[HSE06 with independent particles, at long wavelengths] Ag2BeSnS4 (space group I-4), wavelength: 248: long-wave refractive index by independent particles on HSE06's bands = 2.43, long-wave birefringence by independent particles on HSE06's bands = 0.032
[r2SCAN+rVV10] plagionite (Pb5Sb8S17), (021) surface plane (remark: perhaps lowered by a distortion): surface energy = 0.41 J/m2
[DFT (r2SCAN)] CaU2O6 (space group Immm): net moment = 0.00 μB/atom
[DFT (r2SCAN)] Zn2SiTe4 (space group I-42m): electronic permittivity by r2SCAN = 8.10
[DFT (r2SCAN)] GdPt3 (space group Pm-3m), (221) surface plane: work function = 4.18 eV
[r2SCAN+rVV10] CuMg2AlTe4 (space group I-42m): net moment = 0.00 μB/atom
[isotropic Eliashberg theory in r2SCAN] cubic perovskite BaNbO3 (space group Pm-3m): superconducting temperature by isotropic Eliashberg theory in r2SCAN = 0.0 K
[DFT (r2SCAN)] SrSc2S4 (space group Pnma), (101) surface plane: surface energy = 0.80 J/m2